Calculated properties

one Cl atom adsorbed on bare NiSi(010) (Pnma, b < a and b < c) by transition-state theory on rev-vdW-DF2 with r²SCAN+rVV10's prefactor (remark: the same calculation in r2SCAN+rVV10 missed its lab check on barriers; probably depends on the cell's size; the thin slab distorts; the surface is metastable, as it has a lower form) => per-path rate constant for hopping in the lowest-barrier direction at 25 °C 2.4e+06 s⁻¹, per-path rate constant for hopping in the lowest-barrier direction at 100 °C 4.1e+07 s⁻¹, per-path rate constant for hopping in the lowest-barrier direction at 250 °C 1e+09 s⁻¹, per-path rate constant for hopping in the lowest-barrier direction at 400 °C 6.2e+09 s⁻¹
Pt adatom on bare TiN(100) by transition-state theory on rev-vdW-DF2 with r²SCAN+rVV10's prefactor (remark: the same calculation in r2SCAN+rVV10 missed its lab check on barriers; only a scale, as the barrier is under 3 kT) => per-path rate constant for hopping in the lowest-barrier direction at 25 °C 1.2e+11 s⁻¹, per-path rate constant for hopping in the lowest-barrier direction at 100 °C 1.9e+11 s⁻¹, per-path rate constant for hopping in the lowest-barrier direction at 250 °C 3.2e+11 s⁻¹, per-path rate constant for hopping in the lowest-barrier direction at 400 °C 4.2e+11 s⁻¹
a single F adatom on Ir(111) by transition-state theory on PBEsol with r²SCAN+rVV10's prefactor (remark: the same calculation in r2SCAN+rVV10 missed its lab check on barriers) => per-path rate constant for hopping in the lowest-barrier direction at 25 °C 8.5e+07 s⁻¹, per-path rate constant for hopping in the lowest-barrier direction at 100 °C 7.2e+08 s⁻¹, per-path rate constant for hopping in the lowest-barrier direction at 250 °C 8.4e+09 s⁻¹, per-path rate constant for hopping in the lowest-barrier direction at 400 °C 3.3e+10 s⁻¹
a single Mo adatom on Mo(110) under 3% of biaxial compression by transition-state theory on r²SCAN+rVV10 (remark: not checked against measurements) => per-path rate constant for hopping in the lowest-barrier direction at 25 °C 260 s⁻¹, per-path rate constant for hopping in the lowest-barrier direction at 100 °C 25000 s⁻¹, per-path rate constant for hopping in the lowest-barrier direction at 250 °C 4.7e+06 s⁻¹, per-path rate constant for hopping in the lowest-barrier direction at 400 °C 8.6e+07 s⁻¹